Ge2O8TiZr (Cmm2, no. 35), (010) surface plane, 9.8 Å film; HISS; electron affinity χ 5.10 eV
AgLa2Si3 (P-6m2, no. 187), (11-20) surface plane, 8.4 Å film; HSE06; work function φ 3.62 eV
V2Al3 (C2/m), neutral V vacancy, 30-atom cell; PBEsol; D(E) averaged from about 0.4 eV below to about 0.4 eV above E_F 0.589 states/eV per atom
manganese(II) fluorosulfate (MnS2O6F2) (P-3, no. 147), two-dimensional crystal, 2 layers; LDA+U; CBM effective mass 0.64 m_e
AgAlCo (I4mm, no. 107), (100) surface plane, 8.7 Å film; r2SCAN; D(E) averaged from about 0.2 eV below to about 0.2 eV above E_F 0.534 states/eV per atom; spin polarization P close to the Fermi level -22.82 %; largest local magnetic moment (spin contribution) 1.859 Bohr magnetons
SnSi7C8 (C2), neutral C vacancy (site 3 of 4), 48-atom cell; r2SCAN (remark: doubtful: the run may have ended in a false, metastable or unconverged electronic or spin state); total magnetic moment per cell 2 Bohr magnetons; largest local magnetic moment (spin contribution) 0.150 Bohr magnetons
β-Ti3Au (Pm-3n), Co substituting for Ti, 1 in 24; MACE-MPA-0 (machine-learned potential); substitution energy E_sub 0.21 eV
Sc5Se4Si, slab cut parallel to the (100) plane, about 9 Å thick ({310} on the underlying cubic axes), with S for the outermost Se; LDA; work function φ 3.34 eV
CoNi4Cu (P4/mmm), (101) surface, 4.8 Å film; r2SCAN; work function φ 4.52 eV
MgPbSe3Sn (P3m1, no. 156), (11-20) surface plane, 6.2 Å film; GW (G0W0 from r2SCAN); calculated smallest valence-to-conduction band gap at the same k-point 1.615 eV
AlPt2Ti, slab cut parallel to the (110) plane, about 8 Å thick, with Ga for the outermost Al; PBEsol; spin polarization P close to the Fermi level 8.78 %
BaCo2F6 (P-31m, no. 162); HISS; magnetic moment 0.67 μB per atom
TaCu2Zn3 (P4/mmm); PET-MAD-S 1.6 (machine-learned potential); B_0 133 GPa
beta-strontium orthosilicate (P21/c, no. 14), Ga_{Si}, 1 in 4; PBEsol; substitution energy E_sub 5.84 eV
AsBiRu (P21/c, no. 14); r2SCAN; closest atom–atom distance 2.386 Å
ordered In0.75Al0.25As (R-3m, no. 166), neutral V_{As} (next to 3 Al and 3 In), 32-atom cell; HSEsol (remark: doubtful); D(E) averaged from about 0.4 eV below to about 0.4 eV above E_F 0.315 states/eV per atom
Nb3W2Mo4 (P-3m1), Ag substituting for Mo (next to 4 Nb and 4 W), 1 in 16; HSE06; D(E) averaged from about 0.4 eV below to about 0.4 eV above E_F 0.447 states/eV per atom
CoIr3 (R-3m, no. 166), (11-20) surface plane, 5.4 Å film; BEEF-vdW (remark: doubtful: it includes the strain energy of another functional's geometry); surface formation energy 2.87 J/m^2
NiPRh (P31m, no. 157); r2SCAN; D(E) averaged from about 0.4 eV below to about 0.4 eV above E_F 0.436 states/eV per atom
D022 tantalum trialuminide (I4/mmm, no. 139), La_{Ta}, 1 in 9; HSE06; substitution energy E_sub 2.18 eV
Zr2Pt3NiSi4 (P-4m2), neutral Ni vacancy, 40-atom cell; r2SCAN (remark: doubtful: the average over energy may be far from the value at the Fermi level itself, and can even change the other way); D(E) averaged from about 0.4 eV below to about 0.4 eV above E_F 0.331 states/eV per atom
BaF8Sr2Zn (P2/m, no. 10), neutral V_{F} (4-fold site), 36-atom cell, from the pure elements; PBEsol; energy of formation 5.20 eV
Fe2MnNi2Pt (P4mm, no. 99), (110) surface plane, 3.7 Å film; PBEsol (remark: not the ground state); work function φ 4.81 eV
MoNi2 (Cmcm); PBEsol; ΔE_f -0.11 eV/atom
MgSbSe2I (C2/m); PBEsol; transverse elastic wave velocity in the polycrystal 1.984 km/s; Debye temperature derived from elastic moduli 218.8 K
SrLaNiO4 (I4mm), (100) surface, 5.7 Å film; HSE06; work function φ 4.45 eV
AgAlSr2 (P21/m, no. 11), (010) surface plane, 9.3 Å film; PBEsol; D(E) averaged from about 0.2 eV below to about 0.2 eV above E_F 0.834 states/eV per atom
HfZr2N (R-3m), (11-20) surface, 8.0 Å film; HSE06; calculated energy band gap 0.00 eV
AsGa2InN2 (Imm2, no. 44); HSE06; V/N 15.9 Å³/atom
Ge3Nb2Zr3 (P63/mcm, no. 193), In_{Ge}, 1 in 12; HSE06; substitution energy E_sub 1.68 eV
RhY6Zn5 (Cmmm, no. 65); optPBE-vdW (remark: doubtful: it includes the strain energy of another functional's geometry); ΔE_f -0.50 eV/atom
Ga5Ir6Ni (Immm, no. 71); r2SCAN; D(E) averaged from about 0.4 eV below to about 0.4 eV above E_F 0.335 states/eV per atom; spin polarization P close to the Fermi level -35.02 %; largest local magnetic moment (spin contribution) 1.015 Bohr magnetons